DFT results

With r²SCAN+rVV10, we obtain for an antipolar Pbca Hf0.5Zr0.5O2 (010) slab in vacuum (6 cation layers) (indexed with a = 10.0 Å, b = 5.2 Å, c = 5.1 Å, alternating Hf/Zr planes, -1.5% in-plane biaxial strain, unpassivated) (remark: not checked against measurements) an effective coordination number in cation layer 1 (counted from the face with the higher vacuum level) of 5.1, an effective coordination number in cation layer 2 (counted from the face with the higher vacuum level) of 6.8, an effective coordination number in cation layer 3 (counted from the face with the higher vacuum level) of 6.8, an effective coordination number in cation layer 4 (counted from the face with the higher vacuum level) of 6.8, an effective coordination number in cation layer 5 (counted from the face with the higher vacuum level) of 6.8 and an effective coordination number in cation layer 6 (counted from the face with the higher vacuum level) of 5.1.
With r²SCAN+rVV10, we obtain for a slab model of the monoclinic ZrO2 (110) surface (P21/c, free-standing, 8 cation layers) (NH substituted for O on both faces, 3 per face per 39 Å² cell) (remark: not checked against measurements) an effective coordination number in cation layer 1 (counted from the surface, mean of both faces) of 5.2, an effective coordination number in cation layer 2 (counted from the surface, mean of both faces) of 6.6, an effective coordination number in cation layer 3 (counted from the surface, mean of both faces) of 6.8 and an effective coordination number in cation layer 4 (counted from the surface, mean of both faces) of 6.7.